| Compound | System | Theory | Remark | Mean ICOHP of the intact back bonds to Cu before the modification (surface Cu bonded to 2 S of the added atoms) [eV] | Mean ICOHP of the intact back bonds to Cu after the modification (surface Cu bonded to 2 S of the added atoms) [eV] |
|---|---|---|---|---|---|
| S-adsorbed Cu(110) (θ = 5.6 S/nm², initially adsorbate-free surface) | 0.72 nm² surface cell | r2SCAN+rVV10 | from a provisional projection | -0.93 | -0.71 |